Simulation summary

trigonal Pt2RhRu3 (space group #156) by HISS => calculated electronic band gap 0.00 eV
orthorhombic Fe5NiPdPt (space group #71) by r²SCAN => calculated electronic band gap 0.00 eV
CS2 (space group Pa-3), +1.6% biaxial strain in the (001) plane by SCAN => calculated electronic band gap 3.69 eV
tetragonal In2O6Sr3 (space group #139), -1.5% biaxial strain in the (001) plane by GGA-PBEsol => calculated electronic band gap 1.03 eV
orthorhombic B4VW (space group #47), +2% uniaxial strain along [100] by GGA-PBEsol => calculated electronic band gap 0.00 eV
Rb2InBiCl6 (space group R3) by DD-r²SCANH => calculated electronic band gap 3.95 eV
tetragonal Ba2FePbS6 (space group #123) by mBEEF => calculated electronic band gap 0.00 eV
cubic Co4MnTi (space group #216), -1.5% biaxial strain in the (001) plane by AM05 => calculated electronic band gap 0.00 eV
RhTi4Al5 (space group P4/mmm) by HISS => calculated electronic band gap 0.00 eV
monoclinic AlKS2 (space group #5) by r²SCAN => calculated electronic band gap 3.91 eV
orthorhombic MoS3 (space group #74) by HSE => calculated electronic band gap 0.00 eV
PbInAlF6 (space group P312) by DD-r²SCANH => calculated electronic band gap 5.52 eV
orthorhombic InKS2 (space group #33), +1% biaxial strain in the (100) plane by HSE => calculated electronic band gap 3.08 eV
post-perovskite Fe2O3, -1.6% biaxial strain in the (001) plane by PBEsol+DMFT => calculated electronic band gap 3.13 eV [expt.: Fe2O3 (α): band gap = 2.1 eV (approximate, n-type)]
hexagonal ordered Ge0.75Si0.25C (space group #187) by CAM-B3LYP => calculated electronic band gap 4.79 eV
tetragonal Cl2O (space group #141), at 0.5 GPa by HSEsol => calculated electronic band gap 3.01 eV
monoclinic CdMgPb2Se6Sn2 (space group #5), -0.5% biaxial strain in the (010) plane by GGA-PBEsol => calculated electronic band gap 0.00 eV
orthorhombic ordered CdS0.2Te0.8 (space group #44) by HSE => calculated electronic band gap 1.43 eV
Fe5Al3 (space group Cmmm), +0.75% uniaxial strain along [001] by HSE => calculated electronic band gap 0.00 eV
BaSr3O4 (space group Cmmm) by HSE12 => calculated electronic band gap 4.62 eV
NbCo2 (space group P63/mmc), +0.8% biaxial strain in the (0001) plane by HISS => calculated electronic band gap 0.00 eV [expt.: unstrained NbCo2 (MgCu2 type, Fd-3m): band gap = 0 eV (a metal, no gap)]
Ti3GeN2 (space group P63/mmc), -0.75% biaxial strain in the (11-20) plane by GGA-PBEsol => calculated electronic band gap 0.00 eV
cubic CsF (space group #225), on the lattice of TlF by LDA => calculated electronic band gap 4.68 eV [expt.: unstrained CsF (rocksalt, Fm-3m): band gap = 9.9 eV]
orthorhombic Al4Co2Pd (space group #44) by HSE => calculated electronic band gap 0.00 eV
monoclinic In2Ru8Sc5Ti (space group #10) by HSE => calculated electronic band gap 0.00 eV
monoclinic ScZr5 (space group #8), at 1 GPa by HSE => calculated electronic band gap 0.00 eV
trigonal Bi2Se (space group #164), +1.5% shear strain between [11-20] and [1-100] by vdW-DF3-opt1 => calculated electronic band gap 0.00 eV
orthorhombic GeHf2O8Sn (space group #65) by evGW0@PBEsol => calculated electronic band gap 3.94 eV
monoclinic Bi2Sb2Se3Te3 (space group #6) by GGA-PBEsol => calculated electronic band gap 0.00 eV
Na3Cu3P2Se2S6 (space group P1) by B3LYP => calculated electronic band gap 3.15 eV
monoclinic Br3Zn (space group #5) by HSE => calculated electronic band gap 3.50 eV
orthorhombic In2La2MgZn (space group #63) by r²SCAN => calculated electronic band gap 0.00 eV